crystal & symmetry & case & theory & γ_surf [J/m^2] \\
\hline
(100)-oriented Y2Sb surface & No. 129 & 11.0 Å thick film & DFT-PBEsol & 1.11 \\
(110)-oriented Ti2TaGe surface & No. 123 & 11.7 Å thick film & DFT-PBEsol & 2.00 \\